Computed values

tetragonal Ga2PBi in I-42d, no. 122, (1 1 0) face, 8.3 Å thick
functional: r2SCAN
ionization energy: 4.78 eV

monoclinic FePSe in P2_1/c, no. 14, neutral Fe vacancy (V_Fe), cell size N_atoms = 48
functional: HSE12s
remark: doubtful: the cells may differ in a second way, such as a distortion that only some of them made, so their differences needn't come from the stated change
computed gap between filled and empty levels: 0.623 eV

monoclinic CoNiSi2 in P2_1, no. 4
functional: r2SCAN
computed band gap: 0.00 eV

hexagonal HfRh6Ge3P in P-6m2, no. 187, Ge-site Ga (Ga_Ge), 1 out of 9
functional: r2SCAN+rVV10
remark: doubtful: it includes the strain energy of another functional's geometry
substitution energy: -0.10 eV

tetragonal Y5ScAl4 in P4/mmm, no. 123
functional: WC
density of states within about 0.2 eV of the Fermi level: 0.685 states/eV per atom

tetragonal Sc5Sb4S in I4/mmm, no. 139, (1 1 0) face, 5.7 Å thick
functional: r2SCAN
surface energy: 0.51 J/m2

rhombohedral ordered MgSe0.5Te0.5 in R-3m, no. 166, (11-20) face, 10.0 Å thick
functional: TASK
electron affinity: 2.39 eV

tetragonal BaCaLa in P4/nmm, no. 129, (1 0 0) face, 3.9 Å thick
functional: HSE06
remark: doubtful: a label or description may not fit the structure that was computed
work function: 2.44 eV